Computed values

- Fe3Ni (space group Fm-3m), (110) surface, 7.9 Å film: GGA-PBE DOS within ~0.2 eV of EF 1.054 states/eV per atom, spin polarisation in the vicinity of the Fermi level -56.44 %, largest local spin magnetic moment μ_spin 2.830 Bohr magnetons